First-principles data

At the LDA level, a sheet of Bi3SbS2Te4 in Pm (1 layer) (remark: doubtful: it includes the strain energy of another functional's geometry) shows an E_f of -0.18 eV/atom. According to BEEF-vdW, the (0001) surface of Cu3Zn in P63/mmc (8.4 Å film) has a workfunction of 4.97 eV.